Calculated properties

elementary step *SiH3Cl → *SiH2Cl + *H on the Ni/Si-terminated (010) facet of NiSi in the cell setting with b < a < c by rev-vdW-DF2 (remark: not checked against measurements) -> reaction energy (each species adsorbed separately) -0.53 eV
the reaction NBN* → BN* + N* on Rh(111) by optB88-vdW//rev-vdW-DF2 (remark: not checked against measurements) -> reaction energy (each species adsorbed separately) -0.24 eV